Computed values

tetragonal AgIn2AsS2 in I-4m2, H interstitial defect (H_i), under the most favorable growth conditions for the defect; r²SCAN+rVV10 with HSE06 band edges; ΔHf (EF = E_VBM + Eg/2): 0.91 eV